Calculated properties

At the r2SCAN + transition-state theory with r2SCAN vibrations level, zirconium trialuminide (Al3Zr) (space group I4/mmm) (ZrAl3-type (D0_23), 0.2 at.% Zr-rich) (remark: this method missed its lab check on diffusion in compounds; a lower path may exist) shows an activation energy for net-transport (non-tracer) diffusion of Al along the c axis at 300 °C of 2.33 eV, a log₁₀(D_c / cm² s⁻¹) for net Al transport at 100 °C (non-tracer) of -33.7, a log₁₀(D_c / cm² s⁻¹) for net Al transport at 300 °C (non-tracer) of -22.7, a log₁₀(D_c / cm² s⁻¹) for net Al transport at 400 °C (non-tracer) of -19.7, a D_0,c(Al), net-transport diffusivity, not tracer of 0.006 cm²/s and an activation volume ΔV* of the net-transport diffusion coefficient of Al along c (not the tracer coefficient) of 0.90 atomic volumes.

At the r2SCAN+rVV10 level, the reaction MoCp2H2 → MoH(C5H5)2* + H* (MoCp2H2 = bis(cyclopentadienyl)dihydridomolybdenum) at a full inhibitor layer of aniline (bound by aniline → C6H6N* + ½ H2; 2.6 per nm²), less one molecule per cell, on bare Mo(110) (1.54 nm² cell) (remark: not checked against measurements) shows a transition-state energy relative to the separated reactants of -1.97 eV, an E_a from the adsorbed state of 0.24 eV, an E_TS(inhibited) − E_TS(uninhibited), each at its best site of 1.30 eV and an adsorbed-product state energy with respect to the isolated reactants of -2.59 eV.

According to r2SCAN+rVV10, one Ne atom on free-standing monolayer 1H-MoS2 with one Mo vacancy (at the TS for diffusion through the layer) has a strain energy of the sheet of 1.19 eV and a net spin magnetisation of 0.00 Bohr magnetons.

According to harmonic transition-state theory on RPBE//rev-vdW-DF2, Rh(CH2CHCH2)(CH2CCH2)* decomposition to Rh(CH2CHCH2)* + CH2CCH2* on an Si-terminated MnP-type RhSi(011) slab with axes labelled so that b < a < c has a log10 of the forward rate constant in s⁻¹ at 200 °C of 4.6, a log10 of the forward rate constant in s⁻¹ at 300 °C of 6.1, a log10 of the forward rate constant in s⁻¹ at 400 °C of 7.2 and a base-10 logarithm of the per-site reverse rate constant in s⁻¹ at 300 °C and unit coverages of 4.9.

At the r2SCAN+rVV10 level, a C atom (bonded to H and 3 C; one of 3 alike) of gaseous triisobutylaluminium (Al(iBu)3) (free gas-phase molecule) shows a carbon–hydrogen bond length of 1.10 Å, a shortest C–C bond length of 1.53 Å and a maximum C–C bond length of 1.54 Å.

According to r2SCAN with HSE06 band edges, Co on Ti's site in tetragonal PbTiO3 (space group P4mm) (remark: a further charge may be stable; this method missed its lab check) has a highest stable charge state of 0.00 e and a lowest stable charge state of -2 e.

At the r2SCAN+rVV10 level, the reaction Si-O + HBr → Si-Br + H-O of one molecule with one Si-O bond in OSG network (SiCOH) of composition Si27C18O45H54 with 1.5 silicon atoms per CH3 group (a single typical 1.62 Å bond between the attacked Si (bound to 3 O, 1 C) and the leaving O (bound to 2 Si, bond angle 150°)) (remark: the glass is a bond-switching model) shows a calculated zone-center band gap of the bare supercell before adding the molecule of 6.13 eV, a calculated Γ-point band gap of the supercell in the pre-reaction complex of 5.96 eV, a calculated zone-center band gap of the transition-state supercell of 5.29 eV and a calculated HOMO–LUMO gap of the product cell at Γ of 6.01 eV.

According to transition-state theory on r2SCAN+rVV10, the reaction O-[C2H6ClSi]* + Ru(EtCp)2 → O-Ru(EtCp)* + [C2H6ClSi]EtCp (Ru(EtCp)2 = bis(ethylcyclopentadienyl)ruthenium) at a full inhibitor layer of dichlorodimethylsilane (bound by SiMe2Cl2 + H* → SiC2H6Cl* + HCl; 2.8 per nm²), less one molecule per cell, on a-SiO2 with an OH site density of 4.1 sites/nm² (1.45 nm² periodic slab, gas held at 10 Pa) (remark: not checked against measurements; from a constrained structure, not a true saddle; one patch of a glass that a learned potential made; the slab has a lower form; with estimated vibrations) has a log10(net TOF / s⁻¹) at 150 °C, without competing reactions of -34.2, a log10(net TOF / s⁻¹) at 250 °C, without competing reactions of -27.1 and a log10(net TOF / s⁻¹) at 350 °C, without competing reactions of -22.2.

According to optB88-vdW//r2SCAN+rVV10, an inhibitor layer of hexafluoroacetylacetone (enol) (bound by Hhfac + NH2* → C5HO2F6* + NH3) on a-Si3N4 with 4.3 NH2/nm² and 4.3 NH/nm² (A = 1.16 nm² per cell) (remark: r2SCAN+rVV10 missed its lab check on layers' densities and losses; one patch of a glass that a learned potential made; the slab has a lower form) has a mean reaction energy of the molecules added between 0 and 0.9 per nm² of -0.80 eV, a mean reaction energy of the molecules added between 0.9 and 1.7 per nm² of -0.88 eV and a mean reaction energy of the molecules added between 1.7 and 2.6 per nm² of -0.01 eV.

According to HSE06-D3(BJ)//r2SCAN+rVV10, the etch step *AlCl + HCl(g) → *AlCl-Cl + H (on 1 N) (HCl splitting its H-Cl bond; once the site has reacted with 1 HCl) on clean AlN(10-10) surface (simulation cell of 0.93 nm²) (remark: not checked against measurements; a barrierless path may exist; a higher saddle may lie on the way; the saddle covers only a later part of the step) has an activation barrier with respect to the path's initial configuration of 0.36 eV and a transition-state energy relative to the separated reactants of -2.90 eV.

At the a collision-limit estimate on PBE0-D3(BJ) level, the gas-phase reaction LaCp3(CO) → LaCp3 + CO (remark: not checked against measurements) shows a log₁₀ of the upper-bound high-pressure-limit rate coefficient in s⁻¹ at 200 °C of 12.5.

At the r2SCAN level, the Σ57 (445)[1-10] symmetric tilt grain boundary in fcc Al shows a shortest Al–Al interatomic distance of 2.66 Å.

According to r2SCAN+rVV10, adsorbed H2 on bare Rh(111) (coverage 1.01 per nm², reacted: split into 2 × H (on Rh), 1 H-H bond opened) (remark: this method missed its lab check; other products may be lower) has an adsorption energy of the reacted state relative to the gas-phase molecule (negative if exothermic) of -1.22 eV.

According to r2SCAN+rVV10, a rutile TiO2 supercell (8 formula units) containing 1 oxygen vacancy and 2 Ga substituting for Ti ((110) epilayer, 0% biaxial strain, most stable atomic arrangement identified, sp. gr. Cm, ideal rutile crystal axes chosen so that a ≤ b) (remark: this method missed its lab check; functionals disagree on whether it's polar; for one orientation of the dopants; the cell is polar, so this may be a frozen ferroelectric's response; r2SCAN+rVV10 missed a lab check of how strain shifts anatase's soft mode; undoped rutile TiO2 comes out much too soft) has a frequency of the soft mode polarized along a of 22 cm⁻¹, an ω_soft (E ∥ b) of 22 cm⁻¹, a soft-mode frequency (E ∥ c) of 138 cm⁻¹, a soft-mode fraction of the ionic dielectric constant along a of 0.70, a fractional soft-mode contribution to ε_ion along b of 0.70 and a soft-mode share of the c-axis lattice permittivity of 0.22.

According to RPBE//r2SCAN+rVV10, the ligand transfer F* + HCOOH → HCOO* + HF, which hands HCOO to the added Al atom (originally bonded to 5 F) on α-AlF3(01-12) plus one AlF3 unit (surface area of 1.92 nm² per cell) (remark: not checked against measurements) has an E_ads before reaction (negative = bound) of -1.15 eV, a reaction energy before product desorption, relative to the separated reactants of -0.22 eV and an energy of reaction from isolated reactants to desorbed products, with the surface in its most stable structure found of 0.13 eV.

According to ωB97M-V//ωB97X-D3(BJ), the gas-phase dissociation BCl2(StBu)⁻ → BCl2 + StBu⁻ (remark: not checked against measurements) has a D(0 K) of 2.64 eV.

At the RPBE//rev-vdW-DF2 level, the reaction Ta(CH3)3Cl2(g) + 25/2 SiH2Cl2(g) → TaSi2(s) + 15/2 SiHCl3(g) + 3 SiH3CH3(g) + 2 H2(g) + 9/2 HCl(g) (remark: this method missed its lab check, putting depositions too far uphill) shows a reaction energy without zero-point or thermal corrections of 0.30 eV, a free energy change of the reaction at 200 °C, 1 bar of each gas of -1.20 eV, a free energy change of the reaction at 300 °C, 1 bar of each gas of -1.48 eV and a free energy change of the reaction at 400 °C, 1 bar of each gas of -1.77 eV.

According to HSE06 on r2SCAN geometries, an O atom (bonded to 2 In and 1 Ga; 2.55 Å from the defect) at an O vacancy holding one H (charge -1; as H on metal; the missing O was bonded to 2 In and 2 Ga; nearest metals Ga at 1.9 Å, Ga at 2.4 Å, In at 2.5 Å, In at 2.6 Å and In at 2.7 Å) in amorphous InGaO_x (In/Ga = 1/2) (remark: such values missed their lab check; a learned potential made the glass; metals trap two of the electrons, and in HSE06 such forms are almost never as stable as charge +1) has a nuclear quadrupole coupling constant C_Q of ¹⁷O of 5.70 MHz.

According to optB88-vdW//r2SCAN+rVV10, the reaction O-H* + PCl3 → O-PCl2* + HCl on a-Si2N2O (NH2: 1.7 nm⁻², OH: 3.4 nm⁻², NH: 3.4 nm⁻²) (A = 1.18 nm² per cell) (remark: not checked against measurements; its edge-sharing tetrahedra may be unusually reactive; one patch of a glass that a learned potential made; the slab has a lower form) has an overall energy change of reaction from isolated reactants to isolated products of -0.41 eV and an overall energy change from isolated reactants to isolated products (with annealing of the surface) of -0.52 eV.

At the r2SCAN level, an O atom (bonded to 3 Ga; 3.76 Å from the defect) at interstitial H (charge +1; as a hydroxyl; nearest metals Ga at 2.5 Å, In at 2.6 Å, In at 2.7 Å, In at 2.9 Å and Ga at 2.9 Å) in non-crystalline InGaZnO4 (remark: not checked against measurements; a learned potential made the glass; includes a lasting rearrangement of the glass; without the cell's charged background, about 0.2 eV higher per unit of positive charge; with the core hole its sign may differ) shows an O 1s binding energy shift without final-state effects, relative to the O average in the defect-free film of 0.23 eV and an initial-state ΔBE(O 1s) vs. the same atom without the defect of 0.19 eV.

According to PBEsol + non-self-consistent spin-orbit coupling on rescaled r2SCAN geometries, a free-standing 0.68 nm thick (110) film of Ir (space group Fm-3m) (5 atomic layers, with 9.5 F atoms/nm² adsorbed in an ordered layer on the top face, 300 K, current along [001]) (remark: not checked against measurements; functionals differ widely on its moments) has a ballistic-limit G/W (chemical potential shift Δμ = -0.2 eV) of 8.13 G₀/nm, a ballistic-limit G/W (chemical potential shift Δμ = -0.1 eV) of 8.49 G₀/nm, a ballistic-limit G/W (chemical potential shift Δμ = +0.1 eV) of 7.53 G₀/nm and a ballistic-limit G/W (chemical potential shift Δμ = +0.2 eV) of 7.44 G₀/nm.

According to LDA on r2SCAN+rVV10 geometries, a free-standing (101) film of 8 cation layers cut from polar orthorhombic (Pca21) ZrO2 (polar axis c, with 1 × (O²⁻ added on the positive face and O²⁻ taken off on the negative face) per 37 Å² cell) (remark: not checked against measurements) has a polymorph energy of the bulk from which the slab was cut, measured from the monoclinic (P21/c) bulk of 40.1 meV per cation and a vacuum level on the side the polarization points toward minus that on the opposite side of 1.12 eV.

At the r2SCAN+rVV10//rev-vdW-DF2 level, adsorbed CH2CH on Si-terminated NiSi2(111) (remark: the same calculation in rev-vdW-DF2 missed its lab check) shows a reaction energy of formation from gaseous CH4 and gaseous H2 of 2.08 eV.

According to r2SCAN + transition-state theory, H_i in a-In-Ga-O (In:Ga = 3:1) (sample #5, 180 atoms) (remark: a learned potential made the glass; not checked against measurements) has a hydrogen/deuterium diffusion coefficient ratio, D_H/D_D, at 100 °C of 2.7, a hydrogen/deuterium diffusion coefficient ratio, D_H/D_D, at 200 °C of 2.1, a hydrogen/deuterium diffusion coefficient ratio, D_H/D_D, at 300 °C of 1.9 and a hydrogen/deuterium diffusion coefficient ratio, D_H/D_D, at 400 °C of 1.7.